Computed values

a-InGaZnO (In:Ga:Zn = 10:1:1), O atom (neighbours Ga at 1.88 Å (which has 5 O), Zn at 1.93 Å (4 O), In at 2.13 Å (5 O); 1.88 Å from the defect) at an O vacancy (charge +2; the missing O was bonded to 2 In and 1 Zn; nearest metals Zn at 2.2 Å, In at 2.3 Å, In at 2.9 Å, Ga at 3.0 Å and In at 3.6 Å)
functional: r2SCAN ΔSCF
remark: not checked against measurements; a learned potential made the glass; without the cell's charged background, about 0.2 eV higher per unit of positive charge
core-level O 1s binding-energy shift (relative to its element's mean in the defect-free film): 0.36 eV

bare Ir(111), ordered monolayer of the phosphonic acid C11H25O3P (R-PO(OH)2 → RPO3H* + ½ H2, R = undecyl), 5.24 molecules per nm², 1 per cell
functional: rev-vdW-DF2
number of gauche bonds in the tails: 0 per cell
mean number of bonds to the surface: 2 per molecule
mean bond length from the molecule's O to the surface's Ir: 2.16 Å

InGaZnO4 (P2/m), Li on Zn's site next to Mg on Zn's site, Ga and Zn ordered in rows, charge +1, spin 1, about Cs symmetry, nucleus: In with 6 O at 2.15 to 2.26 Å, 3.1 Å from the atom with the most spin, mean of 2 alike
functional: r2SCAN on HSE06 geometries
remark: the isotropic part lacks core polarization
isotropic ¹¹⁵In hyperfine coupling a: -18.4 MHz
axial ¹¹⁵In hyperfine coupling b (A∥ = a + 2b): -0.43 MHz

amorphous ternary oxide containing gallium and zinc in a mole ratio of 1 to 1, O atom (bonded to 2 Ga and 1 Zn; to 2 Ga and 2 Zn without the defect; 3.58 Å from the defect) at interstitial H (charge -1; as a hydroxyl; nearest metals Zn at 2.4 Å, Zn at 2.5 Å, Ga at 2.6 Å, Zn at 2.7 Å and Ga at 2.9 Å)
functional: r²SCAN
remark: not checked against measurements; a learned potential made the glass; metals trap two of the electrons; without the cell's charged background, about 0.2 eV higher per unit of positive charge; with the core hole its sign may differ
initial-state O 1s binding-energy shift (relative to its element's mean in the defect-free film): -0.04 eV
initial-state O 1s binding-energy shift (relative to the same atom without the defect): -0.47 eV

decomposition of adsorbed SiCl3N(CH3)2 to adsorbed SiCl2N(CH3)2 and adsorbed Cl on silicon-terminated HfSi(210) (indexed with b < c < a)
functional: harmonic transition-state theory on rev-vdW-DF2
remark: this method missed its lab check on barriers
log10 of the forward rate constant in s⁻¹ (200 °C): 11.1
log10 of the forward rate constant in s⁻¹ (300 °C): 11.3
log10 of the forward rate constant in s⁻¹ (400 °C): 11.4
log10 of the backward rate constant in s⁻¹ (300 °C, per site at unit coverages): -6.9
log10 of the reaction probability per collision from the gas (300 °C): -0.2

hexagonal BN, Va_N–C_B pair, at the measured lattice, charge 0, atom: N with 1 C at 1.38 Å and 2 B at 1.46 to 1.47 Å, 1.4 Å from the defect
functional: r2SCAN ΔSCF
remark: such values missed their lab check
core-level N 1s binding-energy shift (relative to the perfect crystal): 0.70 eV
initial-state part of the N 1s shift (relative to the perfect crystal): 0.95 eV
final-state (screening) part of the N 1s shift (relative to the perfect crystal): -0.25 eV

zinc-blende InP (F-43m), N on P's site next to P on In's site, in its lowest form at each charge
functional: HSE06
remark: the pair may not be bound
transition level above valence band (+2/0): 0.63 eV
pressure coefficient of the transition level's height above the valence band (+2/0): 1 meV/GPa
pressure coefficient of the transition level's depth below the conduction band (+2/0): 87 meV/GPa

β-Ga2O3 (C2/m) with Se on 4.17% of the Ga sites (1.6×10²¹ cm⁻³), periodic array of neutral dopants, site beside 4 O, at the undoped r2SCAN lattice, site symmetry m, no spin-orbit coupling
functional: r²SCAN
remark: not checked against measurements; another form is close in energy, and other methods may prefer it
theoretical mean energy of the second-lowest minority-spin impurity band in the gap (above the valence band edge): 3.12 eV
theoretical bottom of the second-lowest minority-spin impurity band in the gap (above the valence band edge): 3.07 eV
theoretical top of the second-lowest minority-spin impurity band in the gap (above the valence band edge): 3.15 eV
filling of the second-lowest minority-spin impurity band in the gap: 0.0 %
share on Se of the second-lowest minority-spin impurity band in the gap: 53 %
share on Se's neighbors of the second-lowest minority-spin impurity band in the gap: 33 %